1. H-covered GaN(000-1), neutral Be atom on Ga's site, H on three top atoms in four, 1.05 nm² cell: HSE06-D3(BJ)//r²SCAN+rVV10 (remark: r2SCAN+rVV10 missed its lab check; its electronic state is in doubt; may include the trapping of the dopant's carrier; the polar slab has an unscreened field) energy change on moving the atom from the sixth layer to the second layer -1.46 eV, ΔE_seg (L6 → L4), <0 favourable -0.62 eV
2. hydrogen-terminated AlN(0001̄) surface, neutral B atom on Al's site, H on three top atoms in four, 1.00 nm² cell: r²SCAN+rVV10 (remark: this method missed its lab check) energy change on moving the atom from the sixth layer to the second layer -0.90 eV, ΔE_seg (L6 → L4), <0 favourable -0.07 eV
3. clean InAs (111)B substrate with the (2×2) surface structure, neutral Zn atom on In's site, 1.92 nm² cell: RPBE//r²SCAN+rVV10 (remark: r2SCAN+rVV10 missed its lab check) energy change on moving the atom from the sixth layer to the second layer 0.06 eV, ΔE_seg (L6 → L4), <0 favourable 0.04 eV